First-principles data

Within r²SCAN, Ir4SeO7 (No. 148) (close dopant pair) (remark: doubtful) is found to have a pairwise interaction energy ΔE_int (positive = repulsive) of -1.417 eV.